Computed values

Calculations on the reaction CH3N(CH2)CH2CH2N(CH3)CH3* → CH3N(CH3)CH2CH2NCH3* + CH2* on Ni/Si-terminated NiSi(111) with r2SCAN+rVV10//rev-vdW-DF2 (remark: the same calculation in rev-vdW-DF2 missed its lab check) yield an activation barrier from the adsorbed reactant of 0.79 eV.
With r2SCAN+rVV10//rev-vdW-DF2, we obtain for splitting of Ru(PF₂)(PF₃)* into co-products Ru(PF₃)* and PF₂* on the (0001) face of ruthenium (remark: the same calculation in rev-vdW-DF2 missed its lab check) an activation barrier from the adsorbed reactant of 0.95 eV.
With rev-vdW-DF2, we obtain for NCCN_ad → 2 CN_ad on Ir(111) (remark: this method missed its lab check) an activation barrier from the adsorbed reactant of 0.80 eV.
With r2SCAN+rVV10//rev-vdW-DF2, we obtain for the reaction CH2C* → CH2* + C* on Mo/Si-terminated tetragonal MoSi2(110) (remark: the same calculation in rev-vdW-DF2 missed its lab check) an activation barrier from the adsorbed reactant of 1.93 eV.
Calculations on the reaction CH2C(O)CHC(CH2)O* → CH2C(O)CHC(CH)O* + H* on Rh(111) precovered with 6.0 O per nm² (1.01 nm² cell) with optB88-vdW//rev-vdW-DF2 (remark: the same calculation in rev-vdW-DF2 missed its lab check on clean surfaces' barriers) yield an activation barrier from the adsorbed reactant of 1.37 eV, a reverse activation barrier from the separately adsorbed products of 0.32 eV and an energy of the transition state less that on the clean surface, both relative to the gas of 0.99 eV.
With rev-vdW-DF2, we obtain for the H-elimination step cyclo[CH₂CH₂CH₂CH₂CH]* → cyclo[CH₂CH₂CH₂CHCH]* + H* on a RhAl(110) slab with Al/Rh termination (remark: this method missed its lab check) an activation barrier from the adsorbed reactant of 0.37 eV.
With optB88-vdW//rev-vdW-DF2, we obtain for the reaction AlCpCl* → Al(Cp)* + Cl* on Al-terminated θ-CuAl2(001) (remark: the same calculation in rev-vdW-DF2 missed its lab check) an activation barrier from the adsorbed reactant of 0.55 eV.
With optB88-vdW//rev-vdW-DF2, we obtain for the reaction CH2C(O)CHCC* → CCCHCO* + CH2* on Co(0001) (remark: the same calculation in rev-vdW-DF2 missed its lab check) an activation barrier from the adsorbed reactant of 0.73 eV.